Relaxed structures from a DFT study of these cases:
- an N vacancy with added 2 H near the interface of Si3N4 on Si(001)
- an N vacancy near the interface of Si3N4 on Si(001)

They can include metastable forms and reference structures, such as a clean host or a free molecule. Learned potentials proposed many of the starting structures, and made any amorphous part.

A periodic cell (H20N71Si163, charge +2, net moment 1 μB), relaxed in r2SCAN:
254
Lattice="11.5491 0 0 0 11.5491 0 0.5542 0.4135 28.1478" pbc="T T T"
N 6.845 3.528 0.021
Si 6.561 8.953 0.042
N 11.392 5.005 0.078
N 6.557 10.644 0.116
H 0.082 5.978 0.235
N 4.026 3.927 0.468
N 4.155 0.218 0.564
Si 9.712 0.446 0.794
Si 9.924 4.533 0.979
Si 9.717 8.461 0.963
Si 2.467 3.451 1.14
Si 5.632 3.797 1.215
Si 2.546 11.522 1.227
Si 2.813 7.726 1.334
Si 5.644 11.417 1.406
Si 5.212 7.833 1.548
Si 9.964 2.353 2.234
Si 2.125 5.665 2.356
Si 9.768 6.377 2.378
Si 5.885 5.806 2.514
Si 9.631 10.19 2.494
Si 5.992 1.918 2.584
Si 2.163 9.638 2.584
Si 2.265 1.803 2.712
Si 5.72 9.677 2.933
Si 8.034 2.159 3.739
Si 0.184 6.051 3.706
Si 0.204 2.142 3.799
Si 7.875 6.047 3.78
Si 0.098 9.885 3.774
Si 3.971 5.769 3.899
Si 7.823 9.853 3.965
Si 4.148 1.93 4.061
Si 3.843 9.743 4.225
Si 0.187 4.107 5.125
Si 7.935 4.078 5.133
Si 0.17 0.222 5.212
Si 7.901 0.271 5.246
Si 0.171 7.925 5.153
Si 4.056 3.925 5.318
Si 3.967 7.701 5.332
Si 7.86 7.886 5.255
Si 4.016 0.121 5.511
Si 9.837 4.057 6.533
Si 9.818 0.182 6.62
Si 2.071 4.032 6.576
Si 6.032 4.031 6.58
Si 5.945 7.847 6.624
Si 2.029 7.856 6.619
Si 9.816 7.864 6.568
Si 2.02 0.205 6.702
Si 6.023 0.188 6.707
Si 9.827 2.151 7.939
Si 5.994 2.147 8.005
Si 2.052 2.155 8.002
Si 2.071 5.936 7.968
Si 5.984 5.931 7.981
Si 9.828 5.95 7.951
Si 2.083 9.772 7.99
Si 5.994 9.763 8.009
Si 9.824 9.772 7.971
Si 4.021 2.158 9.312
Si 7.929 2.153 9.343
Si 11.729 5.941 9.35
Si 4.021 5.963 9.299
Si 7.911 5.95 9.334
Si 4.029 9.777 9.327
Si 11.704 2.156 9.37
Si 0.184 9.749 9.372
Si 7.916 9.747 9.376
Si 4.028 0.19 10.614
Si 7.934 0.195 10.645
Si 11.743 0.181 10.647
Si 4.015 4.075 10.693
Si 7.914 4.066 10.742
Si 4.03 7.847 10.716
Si 11.744 4.069 10.759
Si 7.907 7.818 10.766
Si 11.753 7.821 10.764
Si 5.968 0.21 11.927
Si 2.119 0.212 11.991
Si 5.936 4.09 12.048
Si 9.85 11.7 12.022
Si 2.136 4.091 12.121
Si 9.838 4.084 12.126
Si 2.139 7.829 12.148
Si 5.94 7.827 12.106
Si 9.836 7.786 12.142
Si 5.915 2.119 13.294
Si 9.891 2.094 13.342
Si 5.998 9.86 13.288
Si 2.164 2.12 13.383
Si 9.833 9.767 13.379
Si 2.091 9.854 13.353
Si 2.166 5.932 13.639
Si 5.916 5.915 13.564
Si 9.857 5.919 13.64
Si 7.881 2.026 14.51
Si 4.068 9.993 14.591
Si 11.814 2.087 14.737
Si 7.886 9.735 14.683
Si 4.066 2.162 14.779
Si 11.738 9.774 14.75
Si 7.842 5.863 14.926
Si 4.071 5.934 15.127
Si 11.817 5.923 15.072
Si 7.877 11.729 15.902
Si 7.895 3.749 16.042
Si 4.149 8.213 16.021
Si 4.049 0.26 16.125
Si 11.683 11.719 16.064
Si 7.809 7.874 16.164
Si 11.84 3.846 16.336
Si 0.32 7.983 16.305
Si 4.099 3.782 16.533
H 9.616 9.797 17.129
Si 9.696 0.664 17.283
Si 9.783 3.134 17.271
Si 9.774 8.311 17.33
Si 2.051 11.737 17.425
Si 6.066 11.717 17.376
Si 2.378 8.64 17.452
Si 5.955 8.566 17.478
Si 6.21 3.219 17.622
Si 2.094 3.251 17.921
N 6.136 10.168 18.18
N 2.176 10.222 18.31
N 6.298 1.565 18.446
N 1.711 1.587 18.535
N 2.741 7.404 18.622
H 11.844 5.196 18.767
N 5.698 7.475 18.805
N 9.58 3.961 18.857
N 6.621 4.345 18.93
H 6.427 6.775 18.909
H 6.885 10.129 18.885
N 4.151 5.185 19.392
Si 4.212 6.906 19.412
N 11.164 9.946 19.443
Si 9.916 11.14 19.399
Si 1.119 7.385 19.459
Si 9.966 8.641 19.626
Si 8.107 4.059 19.704
Si 10.974 4.457 19.677
Si 1.265 10.143 19.814
Si 0.738 1.317 19.995
Si 2.678 4.776 20.136
N 8.793 10.041 20.111
N 10.632 0.914 20.204
Si 6.376 1.682 20.203
Si 5.406 4.319 20.195
H 9.999 1.704 20.276
H 1.343 3.463 20.265
N 0.402 3.031 20.445
N 1.602 8.718 20.586
N 7.755 2.626 20.657
N 5.068 2.722 20.676
N 1.718 6.227 20.702
H 4.005 10.309 20.84
N 1.552 11.547 20.834
H 6.175 8.768 20.911
N 9.275 7.757 21.001
N 8.356 5.046 21.102
N 4.125 7.159 21.182
N 10.886 5.121 21.297
H 0.923 5.877 21.26
N 5.958 0.565 21.485
Si 2.59 7.762 21.503
H 6.513 5.813 21.639
Si 8.355 9.223 21.573
N 5.785 5.112 21.687
Si 9.499 6.189 21.726
N 6.623 9.239 21.698
N 3.12 4.39 21.796
N 3.973 10.394 21.859
Si 11.212 3.53 22.014
Si 8.262 3.587 22.011
Si 4.879 1.803 22.144
Si 4.289 5.72 22.227
Si 2.645 11.474 22.233
N 3.163 1.585 22.343
N 9.78 2.781 22.331
Si 5.692 10.57 22.276
H 11.586 8.743 22.482
Si 2.537 3.118 22.826
H 11.038 11.501 22.786
N 11.297 7.947 23.042
N 0.829 3.043 23.115
N 2.404 8.043 23.103
N 8.959 9.533 23.222
N 9.259 6.421 23.446
N 8.008 3.79 23.718
N 8.225 0.936 23.833
N 5.437 2.038 23.8
Si 9.808 8.089 23.835
N 2.099 10.823 23.796
N 10.893 11.508 23.794
Si 9.12 2.393 23.876
N 4.214 5.95 23.925
Si 1.093 7.426 23.939
N 6.048 10.821 23.985
N 1.349 5.776 24.059
H 4.443 7.909 24.233
Si 9.225 11.067 24.164
Si 2.671 9.23 24.301
Si 6.588 0.879 24.428
N 3.067 3.532 24.371
H 0.598 5.271 24.528
Si 8.385 5.31 24.504
Si 2.819 5.211 24.748
N 4.306 8.817 24.666
Si 12.008 2.745 24.782
Si 0.797 11.527 24.762
N 7.037 6.28 24.902
N 10.306 2.511 25.022
Si 5.488 5.636 25.033
Si 4.463 2.791 25.064
N 1.406 8.427 25.32
Si 5.56 9.763 25.274
N 1.305 1.483 25.487
N 10.101 8.397 25.552
N 5.222 4.133 25.793
N 8.807 10.834 25.842
N 11.964 4.078 25.858
N 9.123 4.859 26.018
N 11.893 10.713 26.142
N 6.578 1.005 26.172
Si 10.327 3.703 26.228
N 3.923 1.718 26.297
N 6.984 8.832 26.277
Si 11.665 9.034 26.26
Si 8.818 9.223 26.351
N 2.803 5.345 26.482
Si 6.768 7.069 26.456
N 4.75 10.57 26.51
N 5.188 6.515 26.582
Si 2.304 1.708 26.918
Si 5.039 0.624 26.988
H 4.044 10.025 26.987
Si 8.004 11.937 27.018
Si 1.412 4.562 27.143
Si 4.431 5.06 27.077
H 10.308 3.234 27.612
Si 8.584 5.067 27.685
N 7.804 6.575 27.688
Si 11.999 11.068 27.823
N 9.045 1.323 27.887
N 2.055 3.172 27.919
N 11.606 9.241 28.025
N 2.034 11.883 27.984
H 7.727 2.971 28.105
H 8.392 7.304 28.081
H 2.984 8.321 28.051
N 8.843 9.005 28.062

A periodic cell (H20N71Si163, charge +2, net moment 1 μB), relaxed in r2SCAN:
254
Lattice="11.5491 0 0 0 11.5491 0 0.5542 0.4135 28.1478" pbc="T T T"
N 6.844 3.522 0.012
Si 6.555 8.946 0.04
N 11.386 4.998 0.078
N 6.554 10.636 0.116
H 0.082 5.969 0.237
N 4.024 3.925 0.463
N 4.154 0.211 0.561
Si 9.713 0.44 0.795
Si 9.913 4.533 0.973
Si 9.711 8.455 0.961
Si 2.467 3.445 1.138
Si 5.632 3.792 1.207
Si 2.546 11.515 1.226
Si 2.811 7.721 1.333
Si 5.643 11.412 1.405
Si 5.209 7.828 1.547
Si 9.962 2.351 2.231
Si 2.124 5.66 2.353
Si 9.765 6.373 2.378
Si 5.884 5.8 2.51
Si 9.632 10.183 2.493
Si 5.991 1.914 2.578
Si 2.163 9.633 2.584
Si 2.267 1.798 2.71
Si 5.72 9.671 2.93
Si 8.033 2.155 3.735
Si 0.183 6.046 3.702
Si 0.205 2.14 3.795
Si 7.873 6.043 3.777
Si 0.099 9.881 3.773
Si 3.97 5.764 3.896
Si 7.822 9.85 3.962
Si 4.149 1.927 4.059
Si 3.843 9.739 4.224
Si 0.189 4.104 5.123
Si 7.936 4.074 5.13
Si 0.173 7.92 5.15
Si 0.172 0.22 5.207
Si 7.902 0.268 5.243
Si 4.057 3.922 5.316
Si 3.968 7.696 5.329
Si 7.861 7.882 5.252
Si 4.017 0.118 5.508
Si 9.839 4.054 6.529
Si 9.819 0.18 6.615
Si 2.074 4.029 6.574
Si 6.033 4.029 6.577
Si 5.946 7.844 6.62
Si 2.031 7.852 6.617
Si 9.818 7.86 6.562
Si 2.022 0.203 6.699
Si 6.025 0.186 6.704
Si 9.83 2.148 7.935
Si 9.832 5.947 7.946
Si 5.996 2.145 8.003
Si 2.055 2.152 8.001
Si 2.075 5.933 7.966
Si 5.988 5.929 7.978
Si 2.086 9.769 7.986
Si 5.997 9.76 8.004
Si 9.828 9.769 7.963
Si 4.025 2.157 9.31
Si 7.933 2.151 9.339
Si 7.916 5.95 9.329
Si 11.731 5.938 9.347
Si 4.026 5.963 9.297
Si 4.033 9.776 9.322
Si 11.705 2.152 9.368
Si 0.185 9.747 9.366
Si 7.921 9.744 9.366
Si 4.034 0.188 10.611
Si 7.941 0.189 10.636
Si 11.743 0.176 10.644
Si 4.021 4.075 10.692
Si 7.921 4.066 10.736
Si 4.036 7.848 10.713
Si 11.745 4.067 10.755
Si 7.916 7.819 10.76
Si 11.755 7.82 10.76
Si 5.979 0.203 11.92
Si 2.122 0.205 11.983
Si 5.946 4.09 12.043
Si 9.85 11.697 12.02
Si 2.139 4.091 12.115
Si 9.841 4.085 12.125
Si 2.141 7.832 12.141
Si 5.951 7.829 12.099
Si 9.84 7.789 12.143
Si 5.941 2.113 13.281
Si 9.897 2.093 13.336
Si 6.011 9.857 13.288
Si 2.159 2.114 13.37
Si 9.837 9.768 13.385
Si 2.095 9.853 13.353
Si 2.162 5.935 13.628
Si 5.932 5.92 13.555
Si 9.861 5.923 13.639
Si 7.896 2.025 14.518
Si 4.078 9.979 14.585
Si 4.08 2.115 14.736
Si 11.814 2.095 14.731
Si 7.891 9.734 14.696
Si 11.743 9.791 14.756
Si 7.849 5.867 14.934
Si 4.077 5.932 15.095
Si 11.818 5.932 15.071
Si 7.901 11.73 15.914
Si 4.143 8.201 16.021
Si 4.063 0.241 16.119
Si 7.913 3.752 16.05
Si 11.696 11.738 16.074
Si 7.811 7.873 16.184
Si 11.848 3.854 16.323
Si 11.86 7.997 16.305
Si 4.094 3.745 16.446
H 9.619 9.83 17.111
Si 9.714 0.685 17.303
Si 9.802 3.146 17.288
Si 9.774 8.35 17.344
Si 2.368 8.654 17.446
Si 6.08 11.704 17.371
Si 2.073 11.759 17.428
Si 5.943 8.553 17.485
Si 6.216 3.196 17.608
Si 2.093 3.295 17.909
N 6.151 10.157 18.179
N 2.194 10.234 18.309
N 6.3 1.553 18.446
H 4.077 4.874 18.428
N 1.786 1.623 18.518
N 2.718 7.394 18.605
H 11.781 5.292 18.739
N 5.636 7.47 18.818
N 9.61 3.955 18.881
N 6.588 4.332 18.93
H 6.915 10.127 18.867
H 6.434 6.929 19.135
N 4.073 5.155 19.415
Si 4.153 6.94 19.447
Si 1.088 7.395 19.44
Si 9.979 11.221 19.445
N 11.189 9.995 19.46
Si 9.983 8.702 19.637
Si 8.11 4.069 19.689
Si 11.043 4.45 19.691
Si 1.29 10.178 19.822
Si 0.859 1.464 20.016
Si 2.426 4.597 20.141
N 10.743 1.03 20.165
Si 6.388 1.667 20.206
H 10.105 1.817 20.201
Si 5.413 4.271 20.229
N 8.841 10.123 20.16
N 0.587 3.207 20.464
N 7.749 2.639 20.65
N 1.606 8.72 20.572
N 5.056 2.688 20.676
N 1.646 6.196 20.678
N 1.6 11.588 20.825
H 6.196 8.797 20.89
H 4.012 10.282 20.854
N 9.269 7.79 20.988
N 8.321 5.068 21.088
H 0.804 5.902 21.219
N 4.062 7.104 21.183
N 10.856 5.155 21.301
N 5.975 0.558 21.494
Si 2.525 7.716 21.503
Si 8.373 9.255 21.582
N 5.732 5.109 21.676
H 6.475 5.796 21.652
Si 9.479 6.208 21.706
N 6.638 9.243 21.693
N 3.081 4.349 21.76
N 3.988 10.383 21.872
Si 11.254 3.544 21.977
Si 8.286 3.599 21.993
Si 4.886 1.783 22.159
Si 4.222 5.672 22.222
Si 2.658 11.465 22.236
N 9.802 2.807 22.316
Si 5.702 10.565 22.283
N 3.179 1.566 22.371
H 11.583 8.764 22.517
Si 2.518 3.089 22.825
H 11.039 11.528 22.788
N 11.289 7.951 23.048
N 0.819 3.02 23.126
N 2.388 8.023 23.102
N 8.958 9.541 23.236
N 9.235 6.438 23.432
N 8.008 3.795 23.696
N 8.231 0.938 23.827
N 5.447 2.036 23.805
Si 9.797 8.09 23.837
N 2.097 10.807 23.794
N 10.896 11.511 23.797
Si 9.128 2.399 23.852
N 4.185 5.929 23.914
Si 1.078 7.413 23.948
N 6.055 10.817 23.989
N 1.329 5.762 24.059
H 4.449 7.908 24.208
Si 9.23 11.072 24.169
Si 2.667 9.215 24.295
Si 6.598 0.877 24.431
N 3.065 3.52 24.362
H 0.575 5.253 24.516
Si 8.374 5.314 24.487
N 4.306 8.81 24.653
Si 11.994 2.728 24.785
Si 2.797 5.192 24.751
Si 0.801 11.518 24.762
N 7.016 6.274 24.887
N 10.291 2.503 25.022
Si 5.467 5.631 25.021
Si 4.459 2.784 25.062
N 1.405 8.414 25.325
Si 5.557 9.758 25.27
N 1.301 1.474 25.491
N 10.095 8.391 25.556
N 5.213 4.13 25.789
N 8.809 10.833 25.846
N 11.954 4.062 25.863
N 9.115 4.867 26.003
N 11.893 10.702 26.141
N 6.58 1 26.174
Si 10.311 3.703 26.218
N 3.921 1.712 26.296
N 6.979 8.828 26.271
Si 11.661 9.025 26.261
Si 6.754 7.064 26.442
Si 8.814 9.219 26.35
N 2.791 5.333 26.482
N 4.745 10.563 26.505
N 5.171 6.515 26.568
Si 2.302 1.7 26.918
Si 5.038 0.618 26.985
H 4.038 10.021 26.983
Si 8.004 11.932 27.021
Si 1.402 4.55 27.146
Si 4.422 5.057 27.071
H 10.27 3.237 27.604
Si 8.576 5.067 27.671
N 7.787 6.57 27.677
Si 11.998 11.06 27.821
N 9.041 1.317 27.896
N 2.052 3.162 27.921
N 11.602 9.233 28.025
N 2.033 11.874 27.984
H 7.73 2.966 28.103
H 8.375 7.3 28.067
H 2.982 8.318 28.05
N 8.837 8.996 28.061

A periodic cell (H20N71Si163, charge +2, net moment 1 μB), relaxed in r2SCAN:
254
Lattice="11.5491 0 0 0 11.5491 0 0.5542 0.4135 28.1478" pbc="T T T"
N 6.826 3.519 0.011
N 11.366 5.001 0.073
Si 6.535 8.945 0.052
N 6.523 10.635 0.106
H 0.07 5.968 0.242
N 4.011 3.929 0.465
N 4.136 0.21 0.556
Si 9.695 0.444 0.797
Si 9.901 4.531 0.982
Si 9.7 8.45 0.967
Si 2.456 3.447 1.147
Si 5.62 3.792 1.212
Si 2.53 11.51 1.23
Si 2.805 7.716 1.338
Si 5.624 11.413 1.406
Si 5.199 7.823 1.558
Si 9.96 2.35 2.223
Si 2.118 5.654 2.355
Si 9.76 6.371 2.376
Si 5.881 5.796 2.514
Si 9.628 10.189 2.483
Si 5.983 1.912 2.577
Si 2.162 9.632 2.582
Si 2.262 1.792 2.709
Si 5.717 9.677 2.929
Si 8.03 2.151 3.73
Si 0.18 6.047 3.705
Si 0.2 2.138 3.794
Si 7.871 6.039 3.782
Si 0.1 9.877 3.771
Si 3.968 5.761 3.9
Si 7.826 9.842 3.959
Si 4.146 1.922 4.062
Si 3.845 9.729 4.227
Si 0.195 4.1 5.116
Si 7.94 4.067 5.129
Si 0.177 7.919 5.146
Si 0.177 0.216 5.202
Si 7.905 0.262 5.237
Si 4.063 3.917 5.317
Si 3.966 7.695 5.33
Si 7.863 7.88 5.251
Si 4.022 0.114 5.507
Si 9.847 4.05 6.526
Si 9.827 0.174 6.611
Si 2.078 4.024 6.574
Si 6.039 4.022 6.584
Si 2.035 7.841 6.619
Si 5.95 7.836 6.621
Si 9.826 7.854 6.56
Si 2.028 0.195 6.699
Si 6.032 0.179 6.705
Si 9.846 2.144 7.93
Si 9.844 5.943 7.943
Si 2.065 2.146 8
Si 6.011 2.138 8.011
Si 2.08 5.928 7.968
Si 6 5.928 7.983
Si 2.092 9.76 7.985
Si 6.007 9.753 8.006
Si 9.839 9.762 7.96
Si 4.033 2.148 9.316
Si 7.959 2.146 9.341
Si 0.193 5.929 9.349
Si 7.934 5.947 9.331
Si 4.034 5.955 9.299
Si 4.042 9.769 9.322
Si 11.72 2.144 9.371
Si 0.198 9.739 9.368
Si 7.938 9.739 9.367
Si 0.211 0.165 10.649
Si 4.049 0.177 10.619
Si 7.973 0.183 10.638
Si 4.033 4.071 10.696
Si 7.942 4.065 10.737
Si 4.049 7.843 10.717
Si 11.756 4.062 10.759
Si 0.22 7.811 10.764
Si 7.945 7.815 10.766
Si 6.008 0.207 11.909
Si 2.137 0.191 11.995
Si 5.965 4.085 12.037
Si 9.881 11.682 12.036
Si 2.148 4.086 12.119
Si 9.858 4.082 12.132
Si 2.153 7.827 12.148
Si 5.975 7.826 12.089
Si 9.87 7.784 12.162
Si 5.958 2.112 13.279
Si 9.901 2.087 13.335
Si 6.065 9.86 13.266
Si 2.173 2.106 13.371
Si 2.121 9.839 13.38
Si 9.886 9.755 13.426
Si 5.964 5.918 13.543
Si 2.18 5.931 13.638
Si 9.886 5.916 13.661
Si 7.907 2.021 14.521
Si 4.14 9.979 14.55
Si 4.093 2.125 14.73
Si 11.819 2.089 14.715
Si 7.925 9.722 14.704
Si 11.793 9.773 14.83
Si 7.867 5.857 14.938
Si 0.299 5.918 15.103
Si 4.113 5.938 15.075
Si 7.891 11.722 15.912
Si 4.232 8.206 15.984
Si 4.093 0.236 16.092
Si 7.921 3.746 16.056
Si 11.667 11.766 16.101
Si 7.831 7.859 16.193
Si 11.839 3.819 16.326
Si 4.131 3.772 16.428
Si 0.364 7.945 16.416
H 9.677 9.79 17.175
Si 9.679 0.703 17.315
Si 9.796 3.157 17.321
Si 9.784 8.302 17.387
Si 2.489 8.712 17.409
Si 2.087 11.723 17.358
Si 6.085 11.7 17.381
Si 5.991 8.541 17.526
Si 6.232 3.197 17.619
Si 2.131 3.434 17.872
N 6.141 10.158 18.2
N 2.176 10.247 18.296
H 4.153 4.897 18.42
N 6.299 1.549 18.453
N 2.943 7.455 18.517
N 1.982 1.629 18.604
H 11.721 5.313 18.678
N 9.625 3.958 18.907
N 6.604 4.326 18.935
N 5.75 7.483 18.896
H 6.861 10.147 18.934
H 2.878 1.547 19.113
H 6.563 6.948 19.182
Si 1.347 7.305 19.248
N 4.121 5.158 19.409
Si 9.931 11.247 19.445
Si 4.256 6.937 19.491
N 11.117 9.991 19.482
Si 8.12 4.074 19.703
Si 11.06 4.507 19.718
Si 9.821 8.787 19.668
Si 1.232 10.141 19.794
N 10.712 1.059 20.144
Si 0.808 1.472 20.117
Si 2.428 4.654 20.144
Si 6.386 1.668 20.217
H 10.088 1.859 20.173
Si 5.425 4.27 20.238
N 8.766 10.175 20.189
N 1.55 8.632 20.434
N 0.594 3.217 20.465
N 1.665 6.166 20.485
N 7.741 2.645 20.663
N 5.037 2.683 20.657
N 1.564 11.562 20.815
H 6.164 8.786 20.904
H 3.968 10.222 20.865
N 9.219 7.816 20.995
N 8.305 5.084 21.095
N 4.024 7.11 21.203
N 10.837 5.176 21.303
Si 2.391 7.573 21.434
N 5.955 0.558 21.491
Si 8.318 9.27 21.632
N 5.722 5.11 21.688
H 6.498 5.759 21.692
Si 9.478 6.22 21.72
N 6.593 9.241 21.708
N 3.075 4.371 21.754
N 3.959 10.398 21.87
Si 8.284 3.612 22.005
Si 11.246 3.603 21.988
Si 4.865 1.786 22.157
Si 4.216 5.688 22.233
Si 2.637 11.467 22.243
N 3.146 1.58 22.33
N 9.803 2.826 22.317
Si 5.665 10.571 22.292
H 11.523 8.777 22.53
Si 2.501 3.112 22.818
H 11.014 11.5 22.794
N 11.225 7.947 23.032
N 2.301 8.025 23.017
N 0.807 3.029 23.12
N 8.921 9.55 23.255
N 9.204 6.441 23.44
N 7.995 3.793 23.7
N 8.212 0.944 23.824
N 5.418 2.035 23.799
N 2.067 10.809 23.775
N 10.873 11.502 23.802
Si 9.12 2.4 23.853
N 4.163 5.942 23.922
Si 1.027 7.403 23.916
Si 9.757 8.09 23.858
N 6.026 10.823 23.988
N 1.304 5.76 24.062
H 4.42 7.899 24.179
Si 2.628 9.196 24.233
Si 9.207 11.082 24.189
Si 6.577 0.88 24.434
N 3.052 3.528 24.354
H 0.561 5.253 24.544
Si 8.354 5.309 24.501
N 4.27 8.812 24.601
Si 11.985 2.732 24.783
Si 2.775 5.2 24.755
Si 0.783 11.52 24.766
N 6.997 6.27 24.892
N 10.284 2.499 25.02
Si 5.446 5.636 25.03
Si 4.438 2.789 25.067
N 1.371 8.415 25.279
Si 5.516 9.75 25.261
N 1.291 1.474 25.484
N 10.071 8.396 25.561
N 5.194 4.133 25.789
N 11.943 4.062 25.861
N 8.785 10.837 25.854
N 9.102 4.857 26.006
N 11.883 10.699 26.139
N 6.556 1.002 26.171
Si 10.301 3.695 26.225
N 3.902 1.711 26.292
N 6.954 8.827 26.265
Si 11.648 9.024 26.255
Si 6.737 7.066 26.448
Si 8.789 9.223 26.361
N 2.774 5.335 26.483
N 4.706 10.56 26.489
N 5.151 6.52 26.569
Si 2.285 1.699 26.925
Si 5.015 0.611 26.985
H 4.002 10.022 26.978
Si 7.979 11.937 27.031
Si 4.405 5.06 27.079
Si 1.387 4.549 27.152
H 10.279 3.223 27.605
Si 8.564 5.062 27.68
N 7.778 6.567 27.672
Si 11.98 11.06 27.823
N 9.019 1.322 27.896
N 2.039 3.162 27.923
N 11.585 9.229 28.017
N 2.017 11.871 27.983
H 7.721 2.964 28.114
H 8.356 7.298 28.076
H 2.978 8.313 28.054
N 8.816 8.997 28.067
